[PBEsol ΔSCF on r2SCAN+rVV10 geometries] α-cristobalite SiO2(101) slab with single (Q3) silanols at a coverage of 4.9 nm⁻², C atom (in C10H24N3W; bonded to 3 H and N; one of 2 alike) of the adsorbed product of the step O-H* + W(NtBu)2(NMe2)2 → O-W(NtBu)2(NMe2)* + HNMe2, adsorbed at a surface density of 0.61 × 10¹⁴ per cm² (remark: not checked against measurements; the product may have lower forms): core-level C 1s binding-energy shift (relative to C bonded to 3 H and N in gaseous W(NtBu)2(NMe2)2) = 0.34 eV